DFT-LDA predicts that WZ AlAs has a computed minimum direct band gap of 1.806 eV. Experimentally, AlAs (F-43m) has a smallest direct gap of 3.13 eV (Γ point).